Simulation summary

When a free-standing (111) film of 5 cation layers cut from polar orthorhombic (Pca21) Hf0.5Zr0.5O2 (polar axis c, Hf and Zr in alternate planes, with 3 H2O taken up on each face per 45 Å² cell) is calculated with r2SCAN+rVV10 (remark: not checked against measurements), the average Bader charge on the cations of cation plane 1, counting from the surface with positive polarization charge is 2.67 e, the average Bader charge on the cations of cation plane 2, counting from the surface with positive polarization charge is 2.67 e, the average Bader charge on the cations of cation plane 3, counting from the surface with positive polarization charge is 2.67 e, the average Bader charge on the cations of cation plane 4, counting from the surface with positive polarization charge is 2.67 e and the average Bader charge on the cations of cation plane 5, counting from the surface with positive polarization charge is 2.68 e.

When a vacuum-separated ZrO<sub>2</sub> (101) slab containing 2 cation planes and constructed from the tetragonal structure (space group P42/nmc) (Miller indices based on a 3.6 × 3.6 × 5.2 Å unit cell, relaxed in-plane lattice constants, areas taken before relaxation, unpassivated) is calculated with r2SCAN+rVV10 (remark: not checked against measurements; the film left that phase as it relaxed, and what it became depends on the search), the average cation Bader charge in cation layer 1 from the surface (averaged over both surfaces) is 2.68 e.

We ran r2SCAN+rVV10 on a freestanding HfO<sub>2</sub> membrane with (100) faces and 6 cation layers, derived from the monoclinic P21/c polymorph (substitutional NH on O sites, 1 per side per 27 Å² cell) (remark: not checked against measurements) and found that its average cation Bader charge in cation layer 1 from the surface (averaged over both surfaces) is 2.51 e, its average cation Bader charge in cation layer 2 from the surface (averaged over both surfaces) is 2.60 e and its average cation Bader charge in cation layer 3 from the surface (averaged over both surfaces) is 2.65 e.

When a free-standing (110) film of 2 cation layers cut from α-PbO2-type (Pbcn) TiO2 (indexed on a 4.5 × 5.5 × 4.9 Å cell, bare) is calculated with r2SCAN+rVV10 (remark: not checked against measurements), the average cation Bader charge in cation layer 1 from the surface (averaged over both surfaces) is 2.29 e.